{"compound": "Cl substituting for Mo at the coincidence interface of tetragonal MoSi2(110) with N-terminated TiN(111)", "system": "Γ = 1/0.71 atoms/nm², 4:9 interface supercell, twisted by 0.1°, TiN lattice strained 0.9% and 0.6%", "method": "r2SCAN", "remark": "not checked against measurements; an idealized interface, with no sites tried inside the TiN; the solute relaxes over 1 Å off that site", "minimum segregation energy over all sites, relative to a substitutional site in bulk MoSi2 (negative if bound) [eV]": -5.00}
{"compound": "Sb on the Si site at the (112)[1-10] symmetric tilt grain boundary in C11b MoSi2", "system": "one impurity atom per 0.82 nm²", "method": "r2SCAN", "remark": "not checked against measurements; the solute relaxes over 1 Å off that site", "minimum segregation energy over all sites, relative to a substitutional site in bulk MoSi2 (negative if bound) [eV]": -0.90}
{"compound": "As on the Si site at the coincidence interface between tetragonal MoSi2(110) and Ta-terminated TaN(0001) in the WC structure", "system": "Γ = 1/0.71 atoms/nm², 4:9 interface supercell, twisted by 0.1°, TaN lattice strained 2.8% and 2.5%", "method": "PBEsol", "remark": "not checked against measurements; an idealized interface, with no sites tried inside the TaN", "minimum segregation energy over all sites, relative to a substitutional site in bulk MoSi2 (negative if bound) [eV]": -0.23}
{"compound": "Cl substituting for Si at the coincidence interface of tetragonal MoSi2(110) with Si-terminated 3C-SiC(111)", "system": "substitutional solute on the Si sublattice at 1.0 Å from the interfacial plane, 0.71 nm² per solute, 4:9 supercell matching, rotation 0.1°, in-plane strain in SiC of -2% and -2.3%", "method": "r2SCAN", "remark": "not checked against measurements; an idealized interface, with no sites tried inside the SiC", "E_seg relative to a substitutional site in bulk MoSi2 (negative if bound) [eV]": -2.72}
{"compound": "Si substituting for Mo at the coincidence interface of tetragonal MoSi2(110) with two sheets of graphene", "system": "one antisite atom per 0.71 nm², matched at 4:13 surface cells, rotated by 13.9°, graphene strained by 2.1% and 1.8%", "method": "r2SCAN+rVV10", "remark": "not checked against measurements; an idealized interface, with no sites tried inside the graphene", "minimum segregation energy over all sites, relative to a substitutional site in bulk MoSi2 (negative if bound) [eV]": -4.52}
{"compound": "Cl substituting for Mo at the coincidence interface of tetragonal MoSi2(110) with N-terminated wurtzite AlN(000-1)", "system": "substitutional at the Mo site under greatest compression, 0.71 nm² per solute, 4:9 supercell matching, rotation 0.1°, in-plane strain in AlN of -2.8% and -3.1%", "method": "r2SCAN", "remark": "not checked against measurements; an idealized interface, with no sites tried inside the AlN", "E_seg relative to a substitutional site in bulk MoSi2 (negative if bound) [eV]": -3.29}
{"compound": "Cl substituting for Si at the coincidence interface of tetragonal MoSi2(110) with β-Si3N4(0001)", "system": "substitutional solute on the Si sublattice at 3.4 Å from the interfacial plane, 0.53 nm² per solute, 3:1 supercell matching, rotation 29.9°, in-plane strain in Si3N4 of 3.1% and 2.8%", "method": "r2SCAN", "remark": "not checked against measurements; an idealized interface, with no sites tried inside the Si3N4", "E_seg relative to a substitutional site in bulk MoSi2 (negative if bound) [eV]": -1.88}